Formula; Case; Method; Remark; WF [eV]; Shift in work function (ΔΦ) caused by the surface modification [eV]
initially bare Au(111), after adsorbing 4.6 F per nm²; 0.87 nm² cell; RPBE//r2SCAN+rVV10; r2SCAN+rVV10 missed its lab check on level shifts; 6.21; 1.22